First-principles data

r2SCAN+rVV10 with HSE06 band edges predicts that Sn at the In position in In$_2$SrSe$_4$ (Fddd) (site 32h at 0.12 0.25 0.49, in the growth that favours it most) has a formation energy with Fermi level at valence band top (charge +1) of -1.11 eV and a formation energy with Fermi level at valence band top (charge -1) of 2.71 eV.
HSE06 hybrid DFT gives the (100) surface plane of As$_2$Se$_2$S (C2/m) (top layer Se, then As, from the bulk band edges) an ionization potential of 5.48 eV.
r2SCAN meta-GGA predicts that the (021) surface plane of NiCuS$_2$ (Cmc2$_1$) (top layer a half layer of S, then NiS) has a work function of 5.54 eV.
r2SCAN+U predicts that the (10$\bar{1}$1) surface plane of cesium nickel fluoride (CsNiF$_3$) (R$\bar{3}$m) (top layer Cs, then F, from the bulk band edges) has an ionization potential of 6.45 eV.